First-principles data

Task: estimate the PBEsol result for a neutral O vacancy (4-fold site) in A-type Y2O3 [P-3m1] (30-atom cell, Y-rich).
Answer: defect formation energy 0.51 eV

Task: estimate the optB86b-vdW result for a neutral N vacancy (site 1 of 2) in beta-Ge3N4 [P63/m] (28-atom cell, N-rich) (remark: doubtful: it includes the strain energy of another functional's geometry).
Answer: defect formation energy 2.66 eV

Task: estimate the PBE result for a neutral missing Al atom in CaF2-type platinum dialuminide (Pt-rich limit, 48-atom supercell).
Answer: defect formation energy 0.98 eV

Q: What does r²SCAN give for a neutral missing Ti atom (next to 3 C and 3 N) in Ti4CN3 [R-3m] (32 atoms per supercell, pure elements as reference) (remark: doubtful: it includes the strain energy of another functional's geometry)?
A: The defect formation energy is 5.29 eV.

Q: What does PBEsol give for neutral F at an interstitial site in α-beryllium oxide (Be-rich limit, 36-atom supercell)?
A: The defect formation energy is 3.96 eV.

Task: estimate the PBEsol+D3(BJ) result for a neutral missing S atom (site 1 of 3) in a sheet of ordered GaSe0.625S0.375 (32 atoms per supercell, pure elements as reference) (remark: doubtful: it includes the strain energy of another functional's geometry).
Answer: defect formation energy 3.15 eV

Q: What does PBE+D4 give for a neutral missing Se atom in AgSe [F-43m] (Se-rich limit, 32-atom supercell)?
A: The defect formation energy is 0.49 eV.

Q: What does LDA give for a neutral missing F atom in Cd2NF [R-3m] (28 atoms per supercell, pure elements as reference) (remark: doubtful: it includes the strain energy of another functional's geometry)?
A: The defect formation energy is 4.24 eV.

Q: What does LDA give for a neutral missing S atom (next to 3 Ti) in TiMoS4 [P-6m2] (24 atoms per supercell, pure elements as reference) (remark: doubtful: it includes the strain energy of another functional's geometry)?
A: The defect formation energy is 2.12 eV.

Q: What does r²SCAN+D3(BJ)-ATM give for a neutral As-on-Te antisite (site 3 of 3) in arsenic tritelluride (As2Te3) [C2/m] (Te-rich limit, 30-atom supercell) (remark: doubtful)?
A: The defect formation energy is 0.69 eV.

Task: estimate the PBE+D3(BJ) result for neutral Li at an interstitial site in ordered In0.25Ga0.75Sb [P-43m] (32 atoms per supercell, pure elements as reference) (remark: doubtful: it includes the strain energy of another functional's geometry).
Answer: defect formation energy -0.70 eV

Task: estimate the r²SCAN result for a neutral Ta vacancy (site 2 of 2) in Hf2Ta3C5 [C2/m] (30-atom cell, from the pure elements).
Answer: defect formation energy 4.42 eV

Task: estimate the LDA result for a neutral Al-on-Cu antisite in MnCuAl4 [I422] (24 atoms per supercell, pure elements as reference) (remark: doubtful: it includes the strain energy of another functional's geometry).
Answer: defect formation energy 1.13 eV

Task: estimate the PET-OMAD-S (machine-learned potential) result for a neutral missing C atom (site 3 of 3) in ZrTa5C6 [P-3m1] (36 atoms per supercell, pure elements as reference).
Answer: defect formation energy 0.41 eV

Q: What does PBEsol give for a neutral missing Ga atom (7-fold site) in Ru3Ga4 [P-1] (Ga-rich limit, 35-atom supercell)?
A: The defect formation energy is 2.33 eV.

Task: estimate the LDA result for neutral H at an interstitial site in HfSiC2 [R3m] (28 atoms per supercell, pure elements as reference) (remark: doubtful: it includes the strain energy of another functional's geometry).
Answer: defect formation energy 0.38 eV